r2SCAN+SOC predicts that Pt2ZnAl (space group P4/mmm) has a mean atomic volume of 14.2 Å³ per atom.

PET-OMat-S (machine-learned potential) predicts that V3Zn6Al2Ga (space group C2/m) (-1.5% biaxial strain in the (001) plane) has a mean atomic volume of 13.9 Å³ per atom.